DFT results

When MoO2Cl2 adsorbed on the Mo(321) surface is calculated with rev-vdW-DF2 (remark: some starts fell apart, so it may be short-lived), the zero-point energy change on adsorption (ΔZPE) is 0 eV, the net Bader charge of the adsorbate is -2.26 e, the adsorption-induced work function shift Δφ for a surface area of 1.11 nm² per adsorbate is 0.22 eV and the largest harmonic frequency of the adsorbed species is 529 cm-1.
We ran rev-vdW-DF2 on atomic I adsorbed on Si/Ti-terminated C54-TiSi2(131) (axes a < b < c) and found that its zero-point energy change on adsorption (ΔZPE) is 0.01 eV, its net Bader charge of the adsorbate is -0.49 e, its adsorption-induced work function shift Δφ for a surface area of 1.11 nm² per adsorbate is 0.49 eV and its largest harmonic frequency of the adsorbed species is 132 cm-1.
We ran rev-vdW-DF2 on Ru(tmm)(CO)3 adsorbed on Ru(10-15) (tmm: trimethylenemethane) and found that its zero-point energy change on adsorption (ΔZPE) is -0.11 eV, its net Bader charge of the adsorbate is -1.20 e, its adsorption-induced work function shift Δφ for a surface area of 1.69 nm² per adsorbate is 0.08 eV and its largest harmonic frequency of the adsorbed species is 3102 cm-1.
When MoF6 adspecies on the Si termination of tetragonal MoSi2(112) is calculated with rev-vdW-DF2, the zero-point energy change on adsorption (ΔZPE) is -0.03 eV, the net Bader charge of the adsorbate is -1.61 e, the adsorption-induced work function shift Δφ for a surface area of 1.24 nm² per adsorbate is 0.95 eV and the largest harmonic frequency of the adsorbed species is 687 cm-1.